First-principles data

| Formula | Space group | Case | Method | Remark | Result |
|---|---|---|---|---|---|
| U2Fe3Ge | P63/mmc, hexagonal | - | PBEsol | - | formation energy -0.3 eV/atom |
| NbMoCr3C2 | Cm | +2% uniaxial strain along [001], other dimensions held | HSEsol | doubtful: the average over energy may be far from the value at the Fermi level itself, and can even change the other way | density of states within about 0.2 eV of the Fermi level 0.435 states/eV per atom |